Within r2SCAN+rVV10, Sc3Hf2Sb3 [Pnma] is found to have a mean specific surface energy of the Wulff polyhedron of 1.381 J/m^2, a proportion of the equilibrium particle surface occupied by the dominant facet type of 31 %, an equilibrium morphology flatness of 1.01, an elongation of the Wulff polyhedron of 1.04, an equilibrium crystal shape (ECS) sphericity Ψ of 0.95 and a nanoparticle formation energy (size 5 nm) of -0.595 eV/atom.
Mg$_{16}$Co$_{15}$PdGe$_{16}$ [I$\bar{4}$2m] was studied in DFT (r2SCAN), where its shear modulus μ equals 46 GPa and its Young's modulus E equals 116 GPa.
Within DFT (r2SCAN), a (100)-oriented surface of Cu$_{2}$SnSeS$_{2}$ [Cmc2$_{1}$] is found to have a surface energy of 0.3 J/m^2.
CsHf$_{2}$(AsO$_{4}$)$_{3}$ [R$\bar{3}$c] was studied in DFT (r2SCAN), where its density equals 5.15 g cm⁻³, its decomposition energy (negative if stable) equals -43 meV/atom and its atomisation energy per atom equals 5.43 eV/atom.
NaCuHfSe$_{3}$ [Pnma] was studied in r2SCAN+rVV10, where its net magnetization equals 0.0 μB/atom.
Within r2SCAN+rVV10, KCaAsO$_{4}$ [R$\bar{3}$] is found to have an average volume per atom of 17 Å^3/atom.
Within DFT (r2SCAN), a (013)-oriented surface of Ba$_{2}$GaN [Pnma] is found to have an E$_{ads}$(H) with this run's functional of -0.73 eV.
Within DFT (LDA), a (100)-oriented surface of gamma-Nb$_{4}$N$_{3}$ is found to have a surface energy of 2.0 J/m^2.
Within DFT (r2SCAN), SrZn$_{2}$ [Imma] is found to have a density of 5.18 g cm⁻³, a decomposition energy (negative if stable) of -11 meV/atom, an atomisation energy per atom of 1.83 eV/atom and an electronic DOS g(E$_{F}$) of 0.52 per eV per atom.
Within DFT (r2SCAN), ordered FeGa$_{0.25}$Al$_{0.75}$ [Pmmm] is found to have a density of 6.08 g cm⁻³, a decomposition energy (negative if stable) of -4 meV/atom, an atomisation energy per atom of 4.26 eV/atom and an electronic DOS g(E$_{F}$) of 0.22 per eV per atom.
β-dirubidium oxalate was studied in G0W0 with spin-orbit coupling, where its calculated E$_{g}$ equals 6.9 eV.
Within r2SCAN+rVV10, a (110)-oriented surface of Ga$_{2}$TeSe$_{2}$ [I4$_{1}$md] is found to have a surface energy of 0.5 J/m^2.